C₆H₁₄O₅ (No. 5) by LDA → hole mass (harmonic mean over directions) 2.672 m_e
Cs4Ag2AsSb (Amm2) by mBJ → hole mass (harmonic mean over directions) 1.753 m_e
tetragonal trilead tetraoxide, +2% biaxial strain in the (100) plane by PBEsol (remark: doubtful) → hole mass (harmonic mean over directions) 1.074 m_e
LiGaSe₂ (lithium gallium diselenide) (No. 72) by LDA → hole mass (harmonic mean over directions) 0.456 m_e
double perovskite MgLa₂GeO₆, -1% biaxial strain in the (0001) plane by HSE06 (remark: doubtful) → hole mass (harmonic mean over directions) 1.660 m_e
LaHfSbO₆ (No. 149) by PBEsol (remark: doubtful) → hole mass (harmonic mean over directions) 4.824 m_e
MgAl₂Se₄ (No. 40) by PBEsol → hole mass (harmonic mean over directions) 0.782 m_e, energy relative to the I-4 order 36.45 meV/atom
GaSeTe (P1) by LDA → hole mass (harmonic mean over directions) 0.234 m_e
ordered SrSe₀.₅Te₀.₅ (No. 129) by SCAN → hole mass (harmonic mean over directions) 0.693 m_e
ordered MgSn₀.₇₅Ge₀.₂₅As₂ (No. 1), +1% uniaxial strain along [001] by mBEEF → hole mass (harmonic mean over directions) 0.255 m_e
GeBiSbTe₄, two-dimensional structure by optB88-vdW → hole mass (harmonic mean over directions) 0.487 m_e
PbMg₂Zn₂SeTe₄ (No. 8) by r2SCAN → hole mass (harmonic mean over directions) 0.645 m_e
SrAgAuSiTe₃Se (No. 1) by WC → hole mass (harmonic mean over directions) 0.393 m_e
Ca₂Cu₂ZnO₂S₂ (No. 139), +1.5% biaxial strain in the (100) plane by PBEsol → hole mass (harmonic mean over directions) 0.696 m_e, energy relative to the unstrained cell 3.008 meV/atom, mean in-plane stress, positive in tension 2.362 GPa
LiH₃O₂ (No. 12), +1.5% biaxial strain in the (001) plane, other dimensions held by r²SCAN+D3(BJ) (remark: doubtful) → hole mass (harmonic mean over directions) 3.535 m_e
Cs2NaInBr6 (Fm-3m) by WC (remark: doubtful) → hole mass (harmonic mean over directions) 1.201 m_e